When the (110) surface of InGa2AlO6 in C2/c is calculated with r²SCAN, the specific surface energy is 1.1 J m-2. When Cu16Mg7FeO32 in C2 is calculated with r2SCAN+U (remark: the magnetic order is undecided), the magnetic moment is 0.1 Bohr magnetons per atom.